Calculated properties

We ran r2SCAN on an O atom (bonded to 2 In, 1 Ga and 1 Zn; 3.07 Å from the defect) at an O vacancy holding two H (charge +2; as one H on metal and a hydroxyl; the missing O was bonded to 2 In and 2 Zn; nearest metals In at 2.0 Å, In at 2.2 Å, Zn at 2.2 Å, Zn at 2.3 Å and Ga at 3.4 Å) in low-density amorphous InGaZnO4 (5.24 g/cm³) (remark: not checked against measurements; a learned potential made the glass; without the cell's charged background, about 0.2 eV higher per unit of positive charge; with the core hole its sign may differ) and found that its initial-state oxygen 1s core-electron binding energy minus its mean value in the film without defects is 0.23 eV and its initial-state ΔBE(O 1s) vs. the same atom without the defect is 0.14 eV.